Calculated properties

Compound	Case	Functional	Remark	Longest Ru-C bond length within the adsorbate [Å]
Ru(acac)2(CO)2 adsorbed on Ru(10-15) precovered with 5.9 NH per nm²	1.69 nm² cell, acac: acetylacetonate	rev-vdW-DF2	the search may have missed a lower arrangement of the layer	1.96